Calculated properties

[DFT-HSE06] germanium(IV) selenide (GeSe2) (I-42d), neutral antisite selenium on the germanium sublattice, Ge-rich limit, 30-atom supercell (remark: doubtful: it includes the strain energy of another functional's geometry): defect formation energy = 3.23 eV
[SevenNet-0 (machine-learned potential)] Ga6SSeTe4, neutral antisite sulfur on the tellurium sublattice (site 4 of 4) in a sheet, 60-atom simulation cell, with respect to the elemental phases: defect formation energy = -0.44 eV
[DFT-PBEsol] Ga3InSe4Te2 (Cm), neutral interstitial indium, 30-atom simulation cell, with respect to the elemental phases: defect formation energy = 1.36 eV
[DFT-PBEsol] Ba4Bi2O (P2_1/m), neutral bismuth vacancy (11-fold site), 28-atom simulation cell, with respect to the elemental phases: defect formation energy = 3.00 eV
[vdW-DF] La3InO3 (C2/m), neutral In vacancy, 28-atom cell, from the pure elements (remark: doubtful: it includes the strain energy of another functional's geometry): defect formation energy = 1.82 eV
[DFT-PBEsol] MgPb2Se5Sn2 (Imm2), neutral tin vacancy (site 2 of 2), 30-atom simulation cell, with respect to the elemental phases: defect formation energy = 1.01 eV
[DFT-HSE06] InAl7P6As2 (Cm), neutral As-on-Al antisite (site 4 of 7), 32-atom cell, from the pure elements: defect formation energy = 3.08 eV
[PET-OMat-S (machine-learned potential)] C3Cr2Ta4 (P3m1), neutral interstitial chromium, 36-atom simulation cell, with respect to the elemental phases: defect formation energy = 3.53 eV